Calculated properties

At the r2SCAN level, OV in its neutral charge state with a cap of three tin atoms in 3C-SiC subjected to a strain of (+0.8, +0.8, 0)% shows a zero-phonon line of 1.210 eV and a Stark dipole along z of -1.21 D.

According to ΔSCF with r2SCAN (spin-purified singlet), hexagonal boron nitride strained by (+1%, 0%) with C replacing B at (0,0), (1,0), (1,1), (2,1) and replacing N at (-1,0), (0,-1), (0,0), (1,1) has a zero-phonon line of 1.254 eV.